1. MgHf2O5 (Cmcm), Mg on Hf's site: DFT-HSE06 transition level (0/2-) above E_v 1.98 eV, transition level (0/2-) below E_c 4.47 eV
2. Y2Ni2Sn (Immm), (001) surface, ending in Y over Ni2Sn: DFT-r2SCAN average surface stress (f_xx + f_yy)/2 (positive in tension) 2.1 N/m
3. MgNi4O8 (R-3m), (10-11) slab, outermost layer 2 O, subsurface 2 Ni, from the bulk band edges: DFT-HSE06 conduction band minimum below the vacuum level 6.5 eV
4. tetragonal spinel LiZnNbO4 (P4322), (100) surface, ending in half a plane of Li over 2 O, from the bulk band edges: DFT-r2SCAN ionization energy 6.5 eV
5. Al2Se3 (Cc), Se vacancy, site 4a at 0.14 0.42 0.36, in the growth that favours it most: r2SCAN+rVV10 with HSE06 band edges formation energy at the VBM for charge state 0 0.83 eV, formation energy at the VBM for charge state -1 3.71 eV, formation energy at the VBM for charge state -2 6.20 eV
6. cubic BN, C–S defect pair (C_B–S_N): PBE0 (remark: C_B–S_N can rearrange into a lower defect) association energy (C_B^{+} + S_N^{+} ⇌ (C_B-S_N)^{2+}, isolated defects minus complex) -0.57 eV, association energy (C_B^{0} + S_N^{+} ⇌ (C_B-S_N)^{+}, isolated defects minus complex) 0.71 eV
7. YCuTe2 (P3m1), Ni-for-Cu substitution (Ni_Cu): r2SCAN+rVV10 with HSE06 band edges (remark: further charges may be stable) zero-phonon line energy E_ZPL for capture of an electron by the defect with charge 0 0.72 eV, E_rel (e⁻ capture at q = 0) 0.17 eV, mean energy of the phonons coupled to electron capture by a center of charge 0 16 meV, lower bound on the Huang–Rhys factor S for electron capture in charge state 0 10.9, classical energy barrier to non-radiative electron capture by the defect in charge state 0 0.44 eV, PL band maximum ħω_max for radiative capture of a CBM electron in charge state 0 0.55 eV
8. Bi3SbTe6 (R-3m), neutral Sb vacancy (V_Sb), Sb-rich growth conditions: r2SCAN+rVV10 energy of formation 1.5 eV